DFT results

crystal & symmetry & method & remark & result \\
\hline
Na4O12I3Br & R3 & MACE-MPA-0 (machine-learned potential) & - & GH 14.11 GPa; Hill-averaged Young's modulus 34.48 GPa; max. Γ phonon freq. (computed cell) 758.9 1/cm; energy relative to the composition-weighted average of NaO3Br and NaO3I in their P213 forms 2.129 meV/atom; isotropic Poisson ratio (VRH) 0.222; polycrystalline longitudinal sound velocity 3.245 km/s \\
Sb2STe2 & R3m & MACE-MPA-0+D3(BJ) (machine-learned potential) & - & GH 19.16 GPa; Hill-averaged Young's modulus 50.64 GPa; stiffness matrix element C11 75.59 GPa; stiffness matrix element C12 32.19 GPa; stiffness matrix element C13 37.24 GPa; stiffness matrix element C33 61.33 GPa \\
Sn2Si6Ge5C3 & C2 & MACE-MPA-0 (machine-learned potential) & doubtful: it relaxed to a cell whose proportions differ from the given one's by over 8% & GH 23.50 GPa; Hill-averaged Young's modulus 64.19 GPa; max. Γ phonon freq. (computed cell) 566.1 1/cm; energy relative to the composition-weighted average of SnSi3Ge4 and SnSi3C4 in their Amm2 forms 274.9 meV/atom \\
Sn2GeS2Se4 & Cm & PET-MAD-S 1.6+D3(BJ) (machine-learned potential) & - & GH 18.84 GPa; Hill-averaged Young's modulus 48.57 GPa; isotropic Poisson ratio (VRH) 0.289 \\
Cd3ZnTe2Se2 & Cmm2 & Stillinger-Weber (force field) & - & GH 25.11 GPa; Hill-averaged Young's modulus 64.82 GPa; max. Γ phonon freq. (computed cell) 286.3 1/cm; energy relative to the composition-weighted average of Cd3ZnSe4 and Cd3ZnTe4 in their P-43m forms 14.93 meV/atom; isotropic Poisson ratio (VRH) 0.290; polycrystalline longitudinal sound velocity 3.839 km/s \\
IrNi2Cu & Pmmm & MACE-MPA-0 (machine-learned potential) & - & GH 87.96 GPa; Hill-averaged Young's modulus 231.1 GPa; isotropic Poisson ratio (VRH) 0.314; polycrystalline longitudinal sound velocity 5.051 km/s; vt (polycrystal) 2.631 km/s; Debye temperature ΘD from the average sound velocity 380.8 K \\
HfZrTi2N4O2 & P1 & SevenNet-l3i5 (machine-learned potential) & - & GH 80.05 GPa; Hill-averaged Young's modulus 212.0 GPa; max. Γ phonon freq. (computed cell) 734.9 1/cm; energy relative to the composition-weighted average of ZrTiN2O and HfTiN2O in their Cc forms -0.309 meV/atom; isotropic Poisson ratio (VRH) 0.324; polycrystalline longitudinal sound velocity 6.936 km/s \\
La2Br5Cl & Pm & DFT-PBEsol & - & GH 16.59 GPa; Hill-averaged Young's modulus 42.42 GPa; max. Γ phonon freq. (computed cell) 189.4 1/cm; energy relative to the composition-weighted average of LaCl3 and LaBr3 in their P63/m forms 3.526 meV/atom; isotropic Poisson ratio (VRH) 0.278; polycrystalline longitudinal sound velocity 3.281 km/s \\
Ge5SSeTe3 & Cm & SevenNet-l3i5 (machine-learned potential) & - & GH 12.42 GPa; Hill-averaged Young's modulus 32.34 GPa; isotropic Poisson ratio (VRH) 0.302; polycrystalline longitudinal sound velocity 2.835 km/s; vt (polycrystal) 1.511 km/s; Debye temperature ΘD from the average sound velocity 169.3 K \\
Hg3Cd2SeTe4 & Cm & PET-OMat-S (machine-learned potential) & - & GH 13.78 GPa; Hill-averaged Young's modulus 36.43 GPa; max. Γ phonon freq. (computed cell) 148.1 1/cm; isotropic Poisson ratio (VRH) 0.322; polycrystalline longitudinal sound velocity 2.811 km/s; vt (polycrystal) 1.440 km/s \\
Ba2Sc4HfZrO12 & Pm & MACE-MPA-0 (machine-learned potential) & - & GH 64.23 GPa; Hill-averaged Young's modulus 168.3 GPa; max. Γ phonon freq. (computed cell) 659.7 1/cm; energy relative to the composition-weighted average of BaSc2HfO6 and BaSc2ZrO6 in their Pmc21 forms 0.276 meV/atom; isotropic Poisson ratio (VRH) 0.310; polycrystalline longitudinal sound velocity 6.334 km/s \\
Cd3HgS4 & P-43m & Stillinger-Weber (force field) & - & GH 36.84 GPa; Hill-averaged Young's modulus 92.44 GPa; energy relative to the composition-weighted average of HgS and CdS in their F-43m forms 0.048 meV/atom; isotropic Poisson ratio (VRH) 0.255; polycrystalline longitudinal sound velocity 4.491 km/s; vt (polycrystal) 2.576 km/s \\
CsK5Cl6 & C2/m & DFT-PBE & - & GH 8.54 GPa; Hill-averaged Young's modulus 21.71 GPa; isotropic Poisson ratio (VRH) 0.271 \\
HfSiC2 & P63mc & PET-OMat-S (machine-learned potential) & - & GH 45.70 GPa; Hill-averaged Young's modulus 125.0 GPa; stiffness matrix element C11 255.2 GPa; stiffness matrix element C12 89.44 GPa; stiffness matrix element C13 119.7 GPa; stiffness matrix element C33 244.2 GPa \\
Hg4TeSe3 & P-43m & Stillinger-Weber (force field) & - & GH 17.40 GPa; Hill-averaged Young's modulus 46.68 GPa; max. Γ phonon freq. (computed cell) 210.7 1/cm; energy relative to the composition-weighted average of HgTe and HgSe in their F-43m forms 6.603 meV/atom; isotropic Poisson ratio (VRH) 0.341; polycrystalline longitudinal sound velocity 2.965 km/s \\
WMoN2 & P3m1 & SevenNet-l3i5 (machine-learned potential) & - & GH 57.78 GPa; Hill-averaged Young's modulus 162.5 GPa; stiffness matrix element C11 360.5 GPa; stiffness matrix element C12 194.2 GPa; stiffness matrix element C13 245.3 GPa; stiffness matrix element C33 617.6 GPa \\